{"compound": "Ni3Ag on Rh(111) at 0 °C", "method": "Our DFT code (PBE)", "center of the d band [eV]": -1.27, "minimum energy change for swapping with a second-layer atom [eV]": 0.09, "adsorption energy (ΔE_ads) for CO [eV]": -1.97, "C–O stretching mode of atop-bound CO [cm-1]": 2016}
{"compound": "Cu-terminated Cu/Rh bilayer supported on Pt(111)", "method": "VASP (RPBE)", "center of the d band [eV]": -1.90, "minimum energy change for swapping with a second-layer atom [eV]": -0.01, "ΔE(OH) − ΔE_scaling(OH) [eV]": -0.45, "overpotential for oxygen electroreduction [V]": 1.67}
{"compound": "Pt-covered Re(0001) held at 150 °C", "method": "Our DFT code (PBE)", "center of the d band [eV]": -2.83, "minimum energy change for swapping with a second-layer atom [eV]": 0.12, "adsorption energy (ΔE_ads) for CO [eV]": -1.29, "adsorbate–substrate stretch frequency of on-top CO [cm-1]": 449, "C–O stretching mode of atop-bound CO [cm-1]": 2057}
{"compound": "Pt/Pd/Rh(111) under −1% strain", "method": "VASP (RPBE)", "center of the d band [eV]": -2.18, "minimum energy change for swapping with a second-layer atom [eV]": 0.05, "ΔE(OH) − ΔE_scaling(OH) [eV]": 0.22, "overpotential for oxygen electroreduction [V]": 0.397, "overpotential for HER [V]": 0.08}
{"compound": "Rh3Ru-covered ruthenium (0001) slab strained by −1.2%", "method": "Our DFT code (PBE)", "center of the d band [eV]": -2.18, "minimum energy change for swapping with a second-layer atom [eV]": 0.43, "overpotential for oxygen electroreduction [V]": 1.43, "overpotential for HER [V]": 0.24}
{"compound": "Au/Ir/Pd(111) under −0.3% strain", "method": "Our DFT code (PBE)", "center of the d band [eV]": -3.80, "minimum energy change for swapping with a second-layer atom [eV]": 0.41, "overpotential for oxygen electroreduction [V]": 0.680, "dissolution potential U_diss [V]": 1.59}
{"compound": "Ru-covered Ir(111) under a strain of +1% at 150 °C", "method": "VASP (RPBE)", "center of the d band [eV]": -1.39, "minimum energy change for swapping with a second-layer atom [eV]": -0.54, "adsorbate–substrate stretch frequency of on-top CO [cm-1]": 477, "temperature of desorption [K]": 504}
{"compound": "Rh(111) facet", "method": "VASP (RPBE)", "center of the d band [eV]": -1.76, "minimum energy change for swapping with a second-layer atom [eV]": 0.00, "ΔE(OH) − ΔE_scaling(OH) [eV]": 0.00, "overpotential for oxygen electroreduction [V]": 1.18}